Calculated properties

crystal & symmetry & system & functional & surface energy [J/m2] \\
\hline
YZrB4 & P6/mmm & (11-20) surface, 4.8 Å film & GGA-PBEsol & 3.02 \\